SiO2, recoiling O atom, α-quartz structure, bonded to 2 Si, 180-atom cell at 0 K, kicked about 3° off [000-1], 45° from pointing at a bonded neighbour, on a line that passes 1.2 Å from the Si atom 1.1 Å ahead, one trajectory after a recoil of 20.6 eV by r2SCAN molecular dynamics => final number of oxygen vacancies (V_O) 1, final number of silicon vacancies (V_Si) 0.00, number of surviving interstitials, off-site atoms and antisites 3, number of replacement atoms (excluding antisites) 0.00, distance between the initial and final positions of the primary knock-on atom (PKA) 3.4 Å